DFT results

Compound; Space group; Case; experiment; Functional; Remark; Result
m-ZrO2; -; ε_[010] = -3.6%, uniaxial; unstrained ZrO2 (baddeleyite, P21/c): refractive index 2.19 (at 589 nm, single value); G0W0+BSE; -; "EB of the lowest-lying direct exciton 0.548 eV; optical gap (lowest bright exciton) 5.543 eV; n_BSE(589 nm) 2.250"
SrTiSb; I4/mmm, #139; +1% biaxial strain parallel to (110), zero out-of-plane strain; -; hybrid DFT (HSE06); -; "density of states N(E) averaged over approximately EF ± 0.2 eV 0.609 states/eV per atom; strain energy per atom 1.876 meV per atom; average in-plane normal stress (+ tensile, − compressive) 1.031 GPa"
BaPtGa3; I4mm, #107; -; -; DFT-PBEsol; -; "elastic stiffness coefficient c33 116.6 GPa; elastic stiffness coefficient c44 37.47 GPa; νH 0.312; polycrystalline P-wave velocity 3.665 km s⁻¹; speed of sound (shear waves, polycrystal) 1.916 km s⁻¹; θD from the mean sound velocity 230.3 K"
FeVO4; F222, #22; -; -; hybrid DFT (HSE06); -; total magnetic moment per atom 0.00 μB/atom
Pb2Ge3C; Cm, #8; -; -; GAM; -; density of states N(E) averaged over approximately EF ± 0.2 eV 0.193 states/eV per atom
GaBP2; P3m1, #156; under biaxial strain of +0.8% in the (10-10) plane; -; PET-OMAD-S (machine-learned potential); -; "strain energy per atom 1.498 meV per atom; average in-plane normal stress (+ tensile, − compressive) 1.930 GPa"
BaMgOPo; P6_3mc, #186; -; -; DFT-PBEsol; -; "harmonic mean of the directional hole effective masses 0.364 m_e; modulus of rigidity (Hill average) 19.61 GPa; Young's modulus (Voigt–Reuss–Hill average) 50.73 GPa; elastic stiffness coefficient c11 69.09 GPa; elastic stiffness coefficient c12 36.05 GPa"
In2Ga2NSb3; P3m1; -; -; DFT (r2SCAN); without LO-TO splitting; maximum zone-center phonon frequency (no LO-TO splitting) 508 1/cm
TaNb3Mn2; Fmm2, #42; -; -; DFT (r2SCAN); -; "theoretical density 9.668 g/cc; average nearest-neighbor distance 2.615 Å; a 5.098 Å; b lattice parameter 8.737 Å; cell parameter along the c axis 8.784 Å; average bond length from Nb to its 15 closest atoms 3.033 Å"
Sr2FeO2F2; I4/mmm, #139; -; -; DFT (r2SCAN); -; formation energy -3.05 eV per atom
VTe2; P-3m1, #164; -; -; DFT (LDA); "doubtful; without LO-TO splitting"; maximum zone-center phonon frequency (no LO-TO splitting) 292 1/cm
KVBr6; F-43m, #216; -; -; DFT-PBEsol; -; "νH 0.409; polycrystalline P-wave velocity 1.916 km s⁻¹; speed of sound (shear waves, polycrystal) 0.750 km s⁻¹; θD from the mean sound velocity 79.76 K"
Ta3NbRh4In2; Amm2, #38; -; -; DFT (LDA); doubtful: it includes the strain energy of another functional's geometry; enthalpy of mixing ΔH_mix from the I4/mmm end members Ta2Rh2In and Nb2Rh2In 1.911 meV per atom
vacancy-ordered double perovskite Rb2SeBr6; -; -; -; hybrid DFT (HSE06); -; V/N 34.6 Å³ per atom
Hf4AlN2Te; P-6m2, #187; -; -; LAK; -; V/N 16.6 Å³ per atom
Mn2OSe; Fdd2; -; -; r2SCAN50; -; "calculated direct band gap 5.275 eV; largest on-site spin moment 4.302 Bohr magnetons"